Calculated properties

H–Ar pair (neutral atoms, isolated), lowest electronic state found, relative to the separate atoms by scalar-relativistic LDA (remark: not checked against measurements) -> two-body interaction energy at 0.25 Å separation 313.1 eV, two-body interaction energy at 0.3 Å separation 223.8 eV, two-body interaction energy at 0.35 Å separation 164.4 eV, two-body interaction energy at 0.4 Å separation 122.2 eV, two-body interaction energy at 0.45 Å separation 91.45 eV, two-body interaction energy at 0.5 Å separation 68.79 eV